Simulation summary

tetragonal AcPaMo2O8 [I-4, No. 82] by r²SCAN+U → magnetic moment on the protactinium atom 0.16 μB
La3CoGa3Sn2 [P-62m] by r2SCAN meta-GGA → magnetic moment on the lanthanum atom -0.03 μB, magnetic moment on the cobalt atom 1.06 μB
LaMgCo [P-1] by r2SCAN meta-GGA → magnetic moment on the lanthanum atom -0.03 μB, magnetic moment on the cobalt atom 1.10 μB
FeNi3 [P4/mmm] by r2SCAN meta-GGA → magnetic moment on the iron atom 2.96 μB [measured: FeNi3 (Cu3Au type, Pm-3m): ordered moment 2.99 μB (for Fe, ordered state)]
orthorhombic Fe6CoRh5 [Immm, No. 71] by r2SCAN meta-GGA → magnetic moment on the cobalt atom 2.03 μB
Cs3PuCl7 [Cm] by r²SCAN+U → magnetic moment on the plutonium atom 3.86 μB
KLiCrSe3 [P21/m] by r2SCAN meta-GGA → magnetic moment on the chromium atom 2.79 μB
tetragonal V3Cr2Au [P4/mmm, No. 123] by r2SCAN meta-GGA → magnetic moment on the chromium atom -1.73 μB, magnetic moment on the gold atom 0.10 μB
KCdNpCl6 [P-31c] by r²SCAN+rVV10 → magnetic moment on the neptunium atom 3.69 μB
rhombohedral CsCrF6 [R-3m, No. 166] by r²SCAN+U → magnetic moment on the chromium atom 0.87 μB
monoclinic K3PuF6 [P21/c, No. 14] by r²SCAN+U → magnetic moment on the plutonium atom 4.37 μB
hexagonal yttrium hypocarbide (Y2C) [P63/mmc, No. 194] by r2SCAN meta-GGA → magnetic moment on the yttrium atom 0.03 μB
monoclinic La2CoRhO6 [C2/m, No. 12] by r²SCAN+U → magnetic moment on the cobalt atom 2.62 μB, magnetic moment on the rhodium atom 0.57 μB
hexagonal ThCuSi [P-6m2, No. 187] by r2SCAN meta-GGA → magnetic moment on the thorium atom 0.17 μB
rhombohedral YZr3Al8 [R3m, No. 160] by r2SCAN meta-GGA → magnetic moment on the yttrium atom 0.06 μB
rhombohedral AuCrF6 [R-3, No. 148] by r²SCAN+U → magnetic moment on the chromium atom 2.24 μB, magnetic moment on the gold atom -0.97 μB, magnetic moment on the fluorine atom -0.11 μB
FrEuSb [P4/nmm] by r²SCAN+rVV10 → magnetic moment on the europium atom 6.92 μB, magnetic moment on the antimony atom -0.07 μB
Sr2PuS4 [Pbam] by r²SCAN+rVV10 → magnetic moment on the plutonium atom 4.03 μB
Cs4PuF10 [C2/m] by r²SCAN+U → magnetic moment on the plutonium atom 2.78 μB
monoclinic Rb2KNpCl6 [P21/c, No. 14] by r²SCAN+rVV10 → magnetic moment on the neptunium atom 3.68 μB
triclinic copper(II) fluorosulfate (CuS2O6F2) [P-1, No. 2] by r²SCAN+U+rVV10 → magnetic moment on the copper atom 0.79 μB
rhombohedral Na3MnCr3Se8 [R-3m, No. 166] by r2SCAN meta-GGA → magnetic moment on the manganese atom 3.43 μB, magnetic moment on the chromium atom 2.93 μB
tetragonal Mg30CoFeO32 [P4/mmm, No. 123] by r²SCAN+U → magnetic moment on the cobalt atom -2.61 μB, magnetic moment on the iron atom 3.46 μB
hexagonal Hf4CuC2S [P-6m2, No. 187] by r2SCAN meta-GGA → magnetic moment on the copper atom 0.07 μB
Li2YUF8 [I-4] by r²SCAN+U → magnetic moment on the uranium atom 2.53 μB
monoclinic K2CrPu3O12 [C2/m, No. 12] by r2SCAN meta-GGA → magnetic moment on the chromium atom 2.13 μB
Eu2Ni2Al3 [C2/m] by r2SCAN meta-GGA → magnetic moment on the europium atom 6.76 μB
LiCu2MnCl6 [C2/c] by r²SCAN+U → magnetic moment on the copper atom -0.36 μB, magnetic moment on the manganese atom 4.47 μB
tetragonal Co3RhAl4 [P4/mmm, No. 123] by r2SCAN meta-GGA → magnetic moment on the rhodium atom -0.09 μB
triclinic C9H10EuN3O9 [P-1, No. 2] by r²SCAN+rVV10 → magnetic moment on the europium atom 5.95 μB
TlNpGeSe3 [P21/m] by r²SCAN+rVV10 → magnetic moment on the neptunium atom 3.70 μB
tetragonal FeNiZn2 [P4/mmm, No. 123] by r2SCAN meta-GGA → magnetic moment on the iron atom 2.80 μB, magnetic moment on the nickel atom -0.11 μB, magnetic moment on the zinc atom -0.03 μB